{"compound": "hydroxylated m-HfO2(-111) with 2.3 terminal OH, 2.3 bridging OH and 2.3 H2O per nm²", "system": "surface Hf atom (bonded to 6 O, and to Cl of the adsorbate; 1.9 Å below the adsorbate-free surface's top heavy atom; one of 2 alike) beside reacted SiCl4 (split into Cl3Si (on Hf and O) and Cl (with no bond to the surface)), adsorbed at an areal density of 0.76/nm²", "method": "HSE06 ΔSCF on r2SCAN+rVV10 geometries", "remark": "its lab check passed, but had no case like this; other products may be lower; less sure for a transition metal in a compound", "hafnium 4f7/2 core-electron binding energy shift (ΔCEBE) from the same level in the substrate [eV]": 0.28}